Calculated properties

r²SCAN+SOC run on cubic niobium-tin, Au replacing Nb, 1 out of 24 finished: substitutional energy = -0.10 eV
GGA-PBEsol run on Ga₆P₅Sb (P3m1), Si replacing Ga (site 3 of 6), 1 out of 18 finished: substitutional energy = 1.21 eV